First-principles data

unsupported ultrathin film of rutile-phase TiO2 (P42/mnm) consisting of 6 cation planes parallel to (100), 2×2 supercell, 3 H2O adsorbed on each surface per 54 Å² cell / r²SCAN+rVV10 (remark: not checked against measurements) / magnitude of the lateral cation–anion polar displacement at the film's mid-thickness: 0.075 Å / size of the out-of-plane polar shift between the cation and anion sublattices in the middle of the film: 0.000 Å
a free-standing (010) film of 5 cation layers cut from θ (C2/m) Al2O3, indexed on a 11.8 × 2.9 × 5.6 Å cell, bare / r²SCAN+rVV10 (remark: not checked against measurements; it may have no barrier to the lower form; only metastable) / magnitude of the lateral cation–anion polar displacement at the film's mid-thickness: 0.062 Å / size of the out-of-plane polar shift between the cation and anion sublattices in the middle of the film: 0.009 Å
unsupported ultrathin film of rutile-phase SnO2 (P42/mnm) consisting of 4 cation planes parallel to (100), zero adsorbate coverage / r²SCAN+rVV10 (remark: not checked against measurements) / magnitude of the lateral cation–anion polar displacement at the film's mid-thickness: 0.081 Å / size of the out-of-plane polar shift between the cation and anion sublattices in the middle of the film: 0.000 Å
free-standing rock-salt (Fm-3m) GaN(110) slab with 16 cation layers, zero adsorbate coverage / r²SCAN+rVV10 (remark: not checked against measurements) / magnitude of the lateral cation–anion polar displacement at the film's mid-thickness: 0.038 Å / size of the out-of-plane polar shift between the cation and anion sublattices in the middle of the film: 0.000 Å
m-Hf0.5Zr0.5O2 (001) slab in vacuum (P21/c, 2 cation layers), cations ordered in alternating Hf and Zr planes, 2 H2O per surface, in-plane cell area 27 Å² / r²SCAN+rVV10 (remark: not checked against measurements) / magnitude of the lateral cation–anion polar displacement at the film's mid-thickness: 0.029 Å / size of the out-of-plane polar shift between the cation and anion sublattices in the middle of the film: 0.011 Å
m-ZrO2 (-101) slab in vacuum (P21/c, 6 cation layers), zero adsorbate coverage / r²SCAN+rVV10 (remark: not checked against measurements) / magnitude of the lateral cation–anion polar displacement at the film's mid-thickness: 0.064 Å / size of the out-of-plane polar shift between the cation and anion sublattices in the middle of the film: 0.000 Å
freestanding (11-20)-oriented α-Ga2O3 (corundum structure, R-3c) film 4 cation layers thick, 5.0 x 5.0 x 13.4 Å reference cell for hkl, uncovered surfaces / r²SCAN+rVV10 (remark: not checked against measurements; it may have no barrier to the lower form; only metastable) / magnitude of the lateral cation–anion polar displacement at the film's mid-thickness: 0.102 Å / size of the out-of-plane polar shift between the cation and anion sublattices in the middle of the film: 0.004 Å